Computed values

[rev-vdW-DF2//r2SCAN+rVV10] clean Mo(110) surface, reaction MoO2Cl2 → MoOCl2* + O* at a full inhibitor layer of hexanethiol (bound by HexSH → C6H13* + S* + ½ H2; 2.6 per nm²), 1.54 nm² cell (remark: not checked against measurements; other bonds change too; the inhibitors move aside, over an unknown barrier): final-state energy with products adsorbed, relative to reactants at infinite separation = -2.30 eV
[r2SCAN+rVV10] clean Ru(0001) surface, reaction Mo(cht)(CO)3 → C10H7MoO3* + H* (by C-H scission; Mo(cht)(CO)3 = tricarbonyl(cycloheptatriene)molybdenum), 1.01 nm² cell (remark: not checked against measurements; other bonds change too): ΔE_r for forming the adsorbed products from the non-interacting reactants, with the surface annealed = -5.07 eV
[rev-vdW-DF2//r2SCAN+rVV10] a-SiO2 (4.1 OH/nm²), reaction O-H* + MoOCl4 → O-MoOCl3* + HCl at a full inhibitor layer of ethanol (bound by EtOH + OH* → C2H5O* + H2O; 3.4 per nm²), less one molecule per cell,, 1.45 nm² cell (remark: not checked against measurements; one patch of a glass that a learned potential made; the separated products may be too high; the slab has a lower form): E(separated products) − E(separated reactants) = 0.05 eV